Simulation summary

gaseous AsMe2(NEt2), name: (diethylamino)dimethylarsine / binary-encounter-Bethe (BEB) theory on G0W0 levels//ωB97X-D3(BJ) (remark: not checked against measurements) / total electron-impact ionization cross section Q_ion(70 eV): 25.4 Å² / total electron-impact ionization cross section Q_ion(100 eV): 24.4 Å² / total electron-impact ionization cross section Q_ion(200 eV): 18.9 Å² / total electron-impact ionization cross section Q_ion(500 eV): 10.9 Å² / total electron-impact ionization cross section Q_ion(1000 eV): 6.55 Å²
gaseous TiMeCl2, name: dichloro(methyl)titanium / binary-encounter-Bethe (BEB) theory on G0W0 levels//ωB97X-D3(BJ) (remark: not checked against measurements) / total electron-impact ionization cross section Q_ion(70 eV): 13.8 Å² / total electron-impact ionization cross section Q_ion(100 eV): 13.3 Å² / total electron-impact ionization cross section Q_ion(200 eV): 10.5 Å² / total electron-impact ionization cross section Q_ion(500 eV): 6.08 Å² / total electron-impact ionization cross section Q_ion(1000 eV): 3.67 Å²
gaseous Se(OH), name: hydroxoselenium / binary-encounter-Bethe (BEB) theory on G0W0 levels//ωB97X-D3(BJ) (remark: not checked against measurements) / total electron-impact ionization cross section Q_ion(70 eV): 6.25 Å² / total electron-impact ionization cross section Q_ion(100 eV): 6.00 Å² / total electron-impact ionization cross section Q_ion(200 eV): 4.70 Å² / total electron-impact ionization cross section Q_ion(500 eV): 2.73 Å² / total electron-impact ionization cross section Q_ion(1000 eV): 1.65 Å²
gaseous AlI2, name: aluminium diiodide / binary-encounter-Bethe (BEB) theory on G0W0 levels//ωB97X-D3(BJ) (remark: not checked against measurements) / total electron-impact ionization cross section Q_ion(70 eV): 14.2 Å² / total electron-impact ionization cross section Q_ion(100 eV): 12.8 Å² / total electron-impact ionization cross section Q_ion(200 eV): 9.03 Å² / total electron-impact ionization cross section Q_ion(500 eV): 4.85 Å² / total electron-impact ionization cross section Q_ion(1000 eV): 2.84 Å²
gaseous SbH, name: antimony monohydride / binary-encounter-Bethe (BEB) theory on G0W0 levels//ωB97X-D3(BJ) (remark: not checked against measurements) / total electron-impact ionization cross section Q_ion(70 eV): 5.54 Å² / total electron-impact ionization cross section Q_ion(100 eV): 4.92 Å² / total electron-impact ionization cross section Q_ion(200 eV): 3.43 Å² / total electron-impact ionization cross section Q_ion(500 eV): 1.82 Å² / total electron-impact ionization cross section Q_ion(1000 eV): 1.06 Å²
gaseous LiCl, name: lithium chloride / binary-encounter-Bethe (BEB) theory on G0W0 levels//ωB97X-D3(BJ) (remark: not checked against measurements) / total electron-impact ionization cross section Q_ion(70 eV): 6.35 Å² / total electron-impact ionization cross section Q_ion(100 eV): 5.83 Å² / total electron-impact ionization cross section Q_ion(200 eV): 4.28 Å² / total electron-impact ionization cross section Q_ion(500 eV): 2.37 Å² / total electron-impact ionization cross section Q_ion(1000 eV): 1.40 Å²
gaseous W(CO)4(PF3), name: tetracarbonyl(trifluorophosphine)tungsten / binary-encounter-Bethe (BEB) theory on G0W0 levels//ωB97X-D3(BJ) (remark: not checked against measurements) / total electron-impact ionization cross section Q_ion(70 eV): 23.4 Å² / total electron-impact ionization cross section Q_ion(100 eV): 23.8 Å² / total electron-impact ionization cross section Q_ion(200 eV): 20.3 Å² / total electron-impact ionization cross section Q_ion(500 eV): 12.7 Å² / total electron-impact ionization cross section Q_ion(1000 eV): 7.87 Å²
gaseous MoFCl3, name: trichlorofluoromolybdenum / binary-encounter-Bethe (BEB) theory on G0W0 levels//ωB97X-D3(BJ) (remark: not checked against measurements) / total electron-impact ionization cross section Q_ion(70 eV): 15.7 Å² / total electron-impact ionization cross section Q_ion(100 eV): 15.3 Å² / total electron-impact ionization cross section Q_ion(200 eV): 12.3 Å² / total electron-impact ionization cross section Q_ion(500 eV): 7.26 Å² / total electron-impact ionization cross section Q_ion(1000 eV): 4.42 Å²
gaseous IrHCl3, name: trichlorohydridoiridium / binary-encounter-Bethe (BEB) theory on G0W0 levels//ωB97X-D3(BJ) (remark: not checked against measurements) / total electron-impact ionization cross section Q_ion(70 eV): 16.7 Å² / total electron-impact ionization cross section Q_ion(100 eV): 16.1 Å² / total electron-impact ionization cross section Q_ion(200 eV): 12.6 Å² / total electron-impact ionization cross section Q_ion(500 eV): 7.30 Å² / total electron-impact ionization cross section Q_ion(1000 eV): 4.40 Å²
gaseous MoO(OH), name: hydroxooxomolybdenum / binary-encounter-Bethe (BEB) theory on G0W0 levels//ωB97X-D3(BJ) (remark: not checked against measurements) / total electron-impact ionization cross section Q_ion(70 eV): 8.97 Å² / total electron-impact ionization cross section Q_ion(100 eV): 8.94 Å² / total electron-impact ionization cross section Q_ion(200 eV): 7.43 Å² / total electron-impact ionization cross section Q_ion(500 eV): 4.54 Å² / total electron-impact ionization cross section Q_ion(1000 eV): 2.80 Å²
gaseous MoClBr4, name: tetrabromochloromolybdenum / binary-encounter-Bethe (BEB) theory on G0W0 levels//ωB97X-D3(BJ) (remark: not checked against measurements) / total electron-impact ionization cross section Q_ion(70 eV): 25.8 Å² / total electron-impact ionization cross section Q_ion(100 eV): 24.2 Å² / total electron-impact ionization cross section Q_ion(200 eV): 18.2 Å² / total electron-impact ionization cross section Q_ion(500 eV): 10.3 Å² / total electron-impact ionization cross section Q_ion(1000 eV): 6.12 Å²
gaseous NiS, name: nickel monosulfide / binary-encounter-Bethe (BEB) theory on G0W0 levels//ωB97X-D3(BJ) (remark: not checked against measurements) / total electron-impact ionization cross section Q_ion(70 eV): 7.94 Å² / total electron-impact ionization cross section Q_ion(100 eV): 7.95 Å² / total electron-impact ionization cross section Q_ion(200 eV): 6.87 Å² / total electron-impact ionization cross section Q_ion(500 eV): 4.50 Å² / total electron-impact ionization cross section Q_ion(1000 eV): 2.88 Å²
gaseous PhEt, name: ethylbenzene / binary-encounter-Bethe (BEB) theory on G0W0 levels//ωB97X-D3(BJ) (remark: not checked against measurements) / total electron-impact ionization cross section Q_ion(70 eV): 20.1 Å² / total electron-impact ionization cross section Q_ion(100 eV): 19.5 Å² / total electron-impact ionization cross section Q_ion(200 eV): 15.3 Å² / total electron-impact ionization cross section Q_ion(500 eV): 8.88 Å² / total electron-impact ionization cross section Q_ion(1000 eV): 5.36 Å²
gaseous ZnMe2(SMe2), name: (dimethyl sulfide)dimethylzinc / binary-encounter-Bethe (BEB) theory on G0W0 levels//ωB97X-D3(BJ) (remark: not checked against measurements) / total electron-impact ionization cross section Q_ion(70 eV): 19.4 Å² / total electron-impact ionization cross section Q_ion(100 eV): 19.0 Å² / total electron-impact ionization cross section Q_ion(200 eV): 15.5 Å² / total electron-impact ionization cross section Q_ion(500 eV): 9.49 Å² / total electron-impact ionization cross section Q_ion(1000 eV): 5.90 Å²
gaseous Hf(SiMe3)Cl3, name: trichloro(trimethylsilyl)hafnium / binary-encounter-Bethe (BEB) theory on G0W0 levels//ωB97X-D3(BJ) (remark: not checked against measurements) / total electron-impact ionization cross section Q_ion(70 eV): 27.8 Å² / total electron-impact ionization cross section Q_ion(100 eV): 26.5 Å² / total electron-impact ionization cross section Q_ion(200 eV): 20.4 Å² / total electron-impact ionization cross section Q_ion(500 eV): 11.6 Å² / total electron-impact ionization cross section Q_ion(1000 eV): 6.97 Å²
gaseous ReI2, name: rhenium diiodide / binary-encounter-Bethe (BEB) theory on G0W0 levels//ωB97X-D3(BJ) (remark: not checked against measurements) / total electron-impact ionization cross section Q_ion(70 eV): 16.9 Å² / total electron-impact ionization cross section Q_ion(100 eV): 15.5 Å² / total electron-impact ionization cross section Q_ion(200 eV): 11.5 Å² / total electron-impact ionization cross section Q_ion(500 eV): 6.39 Å² / total electron-impact ionization cross section Q_ion(1000 eV): 3.79 Å²